Compound; System; Theory; Remark; Result
hydrogen-terminated silicon (111) with one Si-H bond per top-layer atom; etch step (*Si)GeH2(OH) + HCl(g) → *SiH + GeH2Cl(OH)(g) (HCl breaking the last Ge-Si back bond), cell area 1.15 nm²; r2SCAN+rVV10; its k-points omit Γ, so the gap may be too wide; "pre-reaction highest occupied energy level of the slab with respect to vacuum -5.33 eV; slab conduction band minimum (CBM) including surface states, relative to vacuum, before reaction -3.90 eV; highest occupied energy level of the slab relative to vacuum after the reaction step and removal of any gaseous product -5.05 eV"
a-SiO₂ surface at a coverage of 4.1 F nm⁻²; etch step (*O)2SiF2 + H2O(g) → (*O)SiF2(OH) + *OH (H2O breaking the Si-O back bond), at the Si atom initially bonded to two F (1.56, 1.58 Å) and two O (1.60, 1.61 Å), 1.61 Å bond cleaved, 1.45 nm² surface cell; r2SCAN+rVV10; "one edge is a state of the slab's back; one patch of a glass that a learned potential made; one site of one small amorphous model; the surface is metastable, as it has a lower form"; "pre-reaction highest occupied energy level of the slab with respect to vacuum -8.84 eV; slab conduction band minimum (CBM) including surface states, relative to vacuum, before reaction -2.35 eV"